DFT results

r2SCAN+rVV10 gives adsorption of HCOOH on Ta-terminated θ-TaN(0001) (bare) (coverage 1.12 × 10¹⁴ cm⁻², molecular state) (remark: the surface is metastable, as it has a lower form; at best metastable, as a reacted form is lower in r2SCAN+rVV10) a shortest bond from adsorbate O to surface Ta of 2.11 Å, a shortest bond from adsorbate C to surface Ta of 2.18 Å, a largest change in C-O bond length on adsorption of 0.299 Å, a largest change in C-H bond length on adsorption of -0.012 Å and a largest change in O-H bond length on adsorption of 0.002 Å.